amorphous oxide with a metal composition of In:Ga:Zn = 2:1:1, O atom (bonded to 3 In and 1 Ga; 3.45 Å from the defect) at an O vacancy with one H 2.6 Å away (charge -1; as H on metal; the missing O was bonded to 2 In and 2 Zn; the metals nearest to the vacant site are Zn at 1.6 Å, In at 1.9 Å, In at 2.1 Å, Zn at 2.5 Å and Zn at 3.5 Å)
functional: DFT (r2SCAN)
remark: not checked against measurements; a learned potential made the glass; metals trap two of the electrons, and in HSE06 such forms are almost never as stable as charge +1; without the cell's charged background, about 0.2 eV higher per unit of positive charge; with the core hole its sign may differ
initial-state O 1s binding energy relative to the average for oxygen in the defect-free film: 0.53 eV
O 1s BE shift (initial state only, same atom, defective minus pristine): 0.10 eV

amorphous indium-zinc oxide (1:2 In:Zn), Zn atom (bonded to 4 O; 3.87 Å from the defect) at an O vacancy with two H 4.3 Å away (charge 0; as two H on metals; the missing O was bonded to 4 In; the metals nearest to the vacant site are In at 2.2 Å, In at 2.7 Å, In at 2.7 Å, In at 2.9 Å and Zn at 3.0 Å)
functional: LAK on r2SCAN geometries
remark: such values missed their lab check; a learned potential made the glass; includes a lasting rearrangement of the glass
electric quadrupole interaction constant C_Q(⁶⁷Zn): 22.1 MHz

N2* on Ir(100)
functional: RPBE//rev-vdW-DF2
remark: the same calculation in rev-vdW-DF2 missed its lab check
chemisorption or physisorption energy (negative if bound): -0.28 eV
formation energy referenced to gas-phase NH3 and H2: 1.33 eV

amorphous In2O3, O atom (bonded to 3 In; 2.80 Å from the defect) at interstitial H (charge -1; as a hydroxyl; nearest metals In at 2.6 Å, In at 2.7 Å, In at 2.7 Å, In at 2.9 Å and In at 3.5 Å)
functional: DFT (r2SCAN)
remark: not checked against measurements; a learned potential made the glass; it may ionize in a larger cell; metals trap two of the electrons, and in HSE06 such forms are almost never as stable as charge +1; includes a lasting rearrangement of the glass; without the cell's charged background, about 0.2 eV higher per unit of positive charge; with the core hole its sign may differ
initial-state O 1s binding energy relative to the average for oxygen in the defect-free film: -0.36 eV
O 1s BE shift (initial state only, same atom, defective minus pristine): -0.59 eV

N≡Ge3 in place of •Ge≡Ge3 near the (001) Ge/GeO2 interface, z = 1.5 Å into Ge, with z = 0 at interface 2
functional: TASK
remark: one site in one model; one charge is only metastable; the same calculation in HSE06 missed its lab check
(-1/-2) charge transition level above the Ge VBM: 0.87 eV

TiSi2 (Fddd), Re on Ti's site
functional: DFT (r2SCAN)
remark: not checked against measurements
dissolution energy of Re with elemental bulk Re and Ti as reference states: 0.42 eV

interstitially incorporated C close to where the Al2O3 film meets the 4H-SiC(0001) substrate, 0.6 Å into the amorphous Al2O3 from interface 2, the C face, (000-1), of 4H-SiC against Al2O3, bonded to 1 C + 1 O at charge +2, bonded to 1 Al + 1 C + 1 O at charge -4
functional: hybrid DFT (HSE06)
remark: one site in one model; this method missed its lab check
isotropic C-13 hyperfine parameter of the atom with the largest spin population, charge -1: 249.4 MHz

aqueous [Mo(C2H3O2)(OH)3(H2O)2], distorted octahedral, triplet, ligand bound by 1 carboxyl O; ligand, in any protonation state: acetate
functional: B3LYP-D4/C-PCM with no outer waters
length of the O–H bond to the most positive H atom: 0.973 Å
vibrational zero-point energy: 366.2 kJ/mol
molybdenum coordination number (CN): 6

conversion of adsorbed Ru(acac)3 into adsorbed Ru(acac)2 plus adsorbed acac on Ru(10-15) covered beforehand with 5.9 NH per nm², 1.69 nm² cell, acac: acetylacetonate
functional: harmonic transition-state theory on rev-vdW-DF2
remark: this method missed its lab check on clean surfaces' barriers; the layer rearranges into a higher form than its reference, and a lower one may exist; the search may have missed a lower arrangement of the layer; may be too fast, as any rise to the separated fragments isn't counted
log10(k1/s⁻¹), forward step, T = 200 °C: 9.4
log10(k1/s⁻¹), forward step, T = 300 °C: 10.1
log10(k1/s⁻¹), forward step, T = 400 °C: 10.5
log10 of the probability of reaction per impinging gas molecule at 300 °C, provided the layer does not block it: 0.0

α-quartz SiO2 (P3221), C on Si's site next to a vacancy of O, net spin 0 μB at charge +2 and 1 μB at charge +1, in a metastable form at charge +2
functional: hybrid DFT (HSE06)
remark: one charge is never the lowest (negative U); such energies were too low in their lab check
classical (Franck-Condon) emission energy for radiative electron capture at charge +2: 1.93 eV
vertical absorption energy for exciting an electron from the defect at charge +1 to the conduction band: 7.03 eV
vertical luminescence energy for valence-band hole capture, initial defect charge +1: 0.79 eV
optical ionization energy (vertical) for hole detrapping from charge +2: 5.89 eV

clean AlN(10-10) surface, reaction GeH4(g) → GeH3* + H* (dissociative adsorption; GeH3 goes to the Al atom and H to the N atom) at two top atoms that face each other across a trough (bare Al and bare N), cell cross-section 1.23 nm² parallel to the surface
functional: transition-state theory on RPBE//r2SCAN+rVV10
remark: r2SCAN+rVV10 missed its lab check on barriers
decadic logarithm of the rate per available site in 1/s, from the gas phase over the barrier, at 1 Torr and 1100 °C: 2.1
decadic logarithm of the rate per available site in 1/s, from the gas phase over the barrier, at 1 Torr and 1350 °C: 2.4
decadic logarithm of the rate per available site in 1/s, from the gas phase over the barrier, at 1 Torr and 1600 °C: 2.6

OH-terminated amorphous InGaZnO4 (6.9 OH nm⁻²), reaction O-H* + Sn(iPr)(NMe2)3 → O-Sn(iPr)(NMe2)2* + HNMe2 (first ligand exchange), calculated in a cell of 1.16 square nanometers
functional: r2SCAN+rVV10
remark: one patch of a glass that a learned potential made
equilibrium length of the product's newly created Sn-O bond: 1.95 Å